{"compound": "tetragonal Ta₃Rh₂Ir", "space_group": "P4/mmm", "method": "r²SCAN", "theoretical fundamental gap including spin–orbit effects [eV]": 0.00}